Computed values

Crystal & Space group & System & Theory & Result \\
\hline
Ti2P & P-62m & (11-21) surface & RPBE & H adsorption energy (RPBE) -1.18 eV; RPBE adsorption energy of OH -2.16 eV; RPBE adsorption energy of H relative to that of OH 0.99 eV \\
Ba3NiRu2O9 & P63/mmc & (10-10) surface & RPBE & H adsorption energy (RPBE) -0.69 eV; RPBE adsorption energy of CH3 0.66 eV; RPBE adsorption energy of H relative to that of CH3 -1.35 eV \\
(211)-oriented Nb4NiGa surface & P4/mcc & - & RPBE & H adsorption energy (RPBE) -0.88 eV; N adsorption energy (RPBE) -2.23 eV; ΔE_H* − ΔE_N* (RPBE) 1.35 eV \\
(001)-oriented eta-Mn3N2 surface & - & - & RPBE & H adsorption energy (RPBE) 0.47 eV; RPBE adsorption energy of OH 0.36 eV; RPBE adsorption energy of H relative to that of OH 0.10 eV \\
(11-20)-oriented MnCoGa surface & P3m1 & slab: large & RPBE & H adsorption energy (RPBE) -0.50 eV; RPBE adsorption energy of CH3 0.73 eV; RPBE adsorption energy of H relative to that of CH3 -1.23 eV \\
(100)-oriented Mn11Pb8 surface & Pnma & - & RPBE & H adsorption energy (RPBE) -0.55 eV \\
(112)-oriented UNiGa5 surface & P4/mmm & - & RPBE & H adsorption energy (RPBE) 0.036 eV; RPBE adsorption energy of CO -0.90 eV; RPBE adsorption energy of H relative to that of CO 0.94 eV \\
(10-11)-oriented HfZrN surface & P3m1 & - & RPBE & H adsorption energy (RPBE) -1.35 eV; RPBE adsorption energy of OH -2.423 eV; RPBE adsorption energy of H relative to that of OH 1.08 eV \\